DFT results

Task: estimate the MS-B86bl result for a Pt-on-Ag substitution in PdAg3 [P63/mmc] (1 in 18) (remark: doubtful: it includes the strain energy of another functional's geometry).
Answer: substitution energy 0.3 eV

Task: estimate the LDA result for a F-on-O substitution (next to 3 Bi) in MgBi4O8 [P-1] (1 in 16) (remark: doubtful: it includes the strain energy of another functional's geometry).
Answer: substitution energy -1.6 eV

Q: What does HSE give for a Na-on-Cu substitution in B2 PdCu [Pm-3m] (1 in 16)?
A: The substitution energy is 0.5 eV.

Task: estimate the HSE result for a Co-on-Ni substitution in Ti4Pt3NiGe4 [R3m] (1 in 4).
Answer: substitution energy 1.1 eV

Q: What does MS1 give for a W-on-Cr substitution in V3Cr2 [I4/mmm] (1 in 10) (remark: doubtful: it includes the strain energy of another functional's geometry)?
A: The substitution energy is 0.0 eV.

Task: estimate the SCAN result for a Zn-on-Si substitution (site 1 of 2) in α-trisilicon tetranitride (1 in 12) (remark: doubtful: it includes the strain energy of another functional's geometry).
Answer: substitution energy 6.6 eV

Task: estimate the rMS-RPBEl result for an Au-on-Ir substitution in ZrTaIr2 [P4/mmm] (1 in 16) (remark: doubtful: it includes the strain energy of another functional's geometry).
Answer: substitution energy 0.9 eV

Q: What does r²SCAN give for a P-on-As substitution (next to 3 Hf and 3 Mn) in MnHfAs2 [P-3m1] (1 in 16)?
A: The substitution energy is -0.2 eV.

Q: What does r2SCAN+D3(BJ) give for a Mg-on-Ag substitution in SrScAgTe3 [P21/m] (1 in 4)?
A: The substitution energy is -0.5 eV.

Task: estimate the r²SCAN result for a Br-on-F substitution (2-fold site) in NaAgTl2F6 [R3] (1 in 18).
Answer: substitution energy 1.7 eV

Task: estimate the r2SCAN+D3(BJ) result for V substituting for Ti in L12 TiPd3 [Pm-3m] (1 in 8).
Answer: substitution energy 1.3 eV

Task: estimate the r²SCAN result for Co substituting for Fe (12-fold site) in Fe5GaP [P4/mmm] (1 in 20).
Answer: substitution energy 0.1 eV

Task: estimate the MS0 result for a Sb-on-Te substitution in Ag5PO4Te [P4/nmm] (1 in 4) (remark: doubtful: it includes the strain energy of another functional's geometry).
Answer: substitution energy 0.4 eV

Task: estimate the LDA result for a Sn-on-Ni substitution in ZrNi2Si2 [I4/mmm] (1 in 10) (remark: doubtful: it includes the strain energy of another functional's geometry).
Answer: substitution energy 3.3 eV

Task: estimate the r²SCAN result for Zr substituting for Ca in Ca2Rh4NiB4 [Fmmm] (1 in 8).
Answer: substitution energy 0.6 eV

Task: estimate the r²SCAN result for a La-on-Zr substitution in Ba2ZrTiO6 [Fm-3m] (1 in 4) (remark: doubtful).
Answer: substitution energy 4.5 eV

Q: What does GGA-PBEsol give for Al substituting for Si in TiRuSi [Pnma] (1 in 8)?
A: The substitution energy is 1.4 eV.

Q: What does GAM give for a C-on-N substitution (next to 3 Al and 1 Sc) in ScGaAlN3 [P63mc] (1 in 18) (remark: doubtful: it includes the strain energy of another functional's geometry)?
A: The substitution energy is 3.7 eV.

Task: estimate the HSE result for a Na-on-Cd substitution in Cu2CdGeSSe3 [P1] (1 in 5) (remark: doubtful: the k-mesh, or the interpolation on it, may be too coarse).
Answer: substitution energy 0.2 eV

Task: estimate the HSE result for a Ga-on-In substitution (site 1 of 3) in diindium trisulfide [I41/amd] (1 in 16) (remark: doubtful: it includes the strain energy of another functional's geometry).
Answer: substitution energy 0.1 eV

Q: What does r2SCAN+D3(BJ) give for S substituting for As in InGa3P2As2 [Amm2] (1 in 8)?
A: The substitution energy is 0.3 eV.

Task: estimate the HSE result for a Cu-on-Pt substitution in Cs2PtH4 [P42/mnm] (1 in 4) (remark: doubtful: it includes the strain energy of another functional's geometry).
Answer: substitution energy 3.1 eV

Q: What does GGA-PBEsol give for a N-on-O substitution (site 3 of 3) in LiRuPb2O6 [P21/c] (1 in 24) (remark: doubtful)?
A: The substitution energy is 3.2 eV.

Task: estimate the SevenNet-0 (machine-learned potential) result for a Fe-on-Cu substitution in DyAgCu4 [F-43m] (1 in 16).
Answer: substitution energy 0.8 eV

Q: What does MACE-MPA-0 (machine-learned potential) give for an Al-on-Cu substitution (site 2 of 2) in copper(II) tantalate [Immm] (1 in 4)?
A: The substitution energy is -4.7 eV.

Q: What does GGA-PBEsol give for La substituting for Sr (next to 2 Mg and 5 Zn) in Sr4MgZn3 [Pmm2] (1 in 16)?
A: The substitution energy is 0.2 eV.

Q: What does HSE give for a Hf-on-Ti substitution (3-fold site) in Ti3ZnC2 MAX phase (1 in 24)?
A: The substitution energy is 0.3 eV.

Task: estimate the GGA-PBEsol result for Cu substituting for Zn in Au3Ag2Zn2 [C2/m] (1 in 8).
Answer: substitution energy 0.4 eV

Task: estimate the MS-B86bl result for a Hg-on-Al substitution in NbPd2Al [P4/mmm] (1 in 8) (remark: doubtful: it includes the strain energy of another functional's geometry).
Answer: substitution energy 2.2 eV

Q: What does PET-MAD-S 1.6 (machine-learned potential) give for C substituting for N (next to 3 Hf and 3 Zr) in Hf2ZrN2 [R3m] (1 in 14)?
A: The substitution energy is 1.5 eV.

Task: estimate the r²SCAN result for a Li-on-Cd substitution in CdSnAsSb [R3m] (1 in 7).
Answer: substitution energy -0.1 eV

Q: What does r²SCAN give for Rh substituting for Co in Sc3CoIn [P63/mmc] (1 in 6)?
A: The substitution energy is -1.2 eV.